| Compound | Symmetry | Case | Theory | Remark | Result |
|---|---|---|---|---|---|
| B2 RuTa | Pm-3m | at 3 GPa | AM05+SOC | - | average DOS within approximately ±0.2 eV of the Fermi level 1.500 states/eV per atom; mean Fermi speed 3.430 10⁵ m/s |
| Br6MgSn | P312 | - | r²SCAN | - | hole effective mass m_h* harmonically averaged over directions 0.710 mₑ; G_VRH 16.53 GPa; Young's modulus (Voigt–Reuss–Hill average) 42.17 GPa; C11 52.23 GPa; C12 20.54 GPa |
| FeO6Sc2V | R3 | -1.6% biaxial strain parallel to (0001) | HSE06 | doubtful | theoretical energy band gap 2.07 eV |
| ordered SrTe0.75S0.25 | Pm-3m | ε_[001] = +2%, uniaxial | r²SCAN | - | E_strained − E_unstrained 3.417 meV atom⁻¹; uniaxial tensile stress (negative in compression) 1.504 GPa |
| Ra2SrAl2As4 | C2/m | - | PET-MAD-S 1.6 (machine-learned potential) | - | formation energy -1.09 eV per atom |
| AsCl3 (arsenic trichloride) | R-3 | at 8 GPa | HSE06+D3 | - | theoretical energy band gap 4.04 eV |
| Ca2Co2NSi | Immm | -1% biaxial strain parallel to (010) | r²SCAN | - | average DOS within approximately ±0.2 eV of the Fermi level 0.477 states/eV per atom; E_strained − E_unstrained 1.995 meV atom⁻¹; average in-plane stress (tensile positive) -1.873 GPa |
| CH7P7Se4 | Pc | - | r2SCAN+D3(BJ) | - | theoretical energy band gap 1.02 eV |